{"compound": "CaSb2RuO6", "space_group": "R3", "method": "SevenNet-0 (machine-learned potential)", "V/N [Å³/atom]": 14}
{"compound": "VBAsO", "space_group": "P4/nmm", "method": "SCAN+rVV10", "net magnetic moment μ [μB per atom]": 0.7}
{"compound": "TiV2Cu", "space_group": "P4mm", "method": "PBEsol+SOC", "density of states within about 0.2 eV of the Fermi energy [states/eV per atom]": 1.172, "average vF [10⁵ m/s]": 2.435}
{"compound": "Sr2WTiO6", "space_group": "C2/m", "method": "HSE06", "density of states within about 0.2 eV of the Fermi energy [states/eV per atom]": 0.241, "Hill shear modulus [GPa]": 97.50, "Young's modulus (Voigt–Reuss–Hill average) [GPa]": 251.2, "Voigt-Reuss-Hill Poisson ratio ν_VRH": 0.288, "longitudinal sound velocity vl (polycrystalline) [km s⁻¹]": 6.909, "shear sound speed (polycrystalline) [km s⁻¹]": 3.771}